Compound	Case	Theory	Remark	Oxygen-17 quadrupolar coupling C_Q [MHz]	EFG asymmetry parameter η
amorphous InGaZnO4 cooled from the melt at 3 K/ps	O atom (bonded to 1 In, 1 Ga and 1 Zn; 3.67 Å from the defect) at an O vacancy (charge +2; the missing O was bonded to 2 In, 1 Ga and 1 Zn; nearest metals In at 2.0 Å, Zn at 2.1 Å, Ga at 2.3 Å, In at 2.8 Å and In at 2.8 Å)	r2SCAN	such values missed their lab check; a learned potential made the glass; includes a lasting rearrangement of the glass	3.99	0.34